Within GW (G₀W₀@PBE), monoclinic HfZrS$_{2}$Se$_{2}$ in Cm (+2.25% uniaxial strain along [001], other dimensions held) is found to have a theoretical band gap of 1.27 eV.
orthorhombic RuCo$_{2}$TiSi$_{8}$ in Pmmm (on the lattice of RuCo2NiSi8) was studied in r²SCAN, where its mean distance to the nearest neighbour equals 2.279 Å and its mean distance from the Ti site to its 8 nearest neighbours equals 2.479 Å.
trigonal LiMg$_{2}$ in P$\bar{3}$m1 was studied in PBEsol, where its density of states within about 0.2 eV of the Fermi level equals 0.439 states/eV per atom.
Within PET-MAD-S 1.6 (machine-learned potential), cubic Cs$_{2}$LiBiBr$_{6}$ in Fm$\bar{3}$m is found to have a volume of 34.9 Å³ per atom.
Within PBEsol, BaLiAgGeSe4 in I-4 (+1% uniaxial strain along [001]) (remark: without LO-TO splitting) is found to have a top optical phonon of 322 cm⁻¹.
Pb3Zr2TiO9 in Amm2 (-4.5% biaxial strain in the (100) plane) was studied in PBE, where its theoretical band gap equals 2.58 eV.
Pb6S5Se in P-3m1 was studied in MACE-MPA-0 (machine-learned potential), where its lowest optical phonon at the zone centre (negative if imaginary) equals 15.68 cm⁻¹.
Within BLYP, monoclinic ordered Sn$_{0.5}$Si$_{0.5}$O$_{2}$ in P2 is found to have a theoretical band gap of 2.32 eV.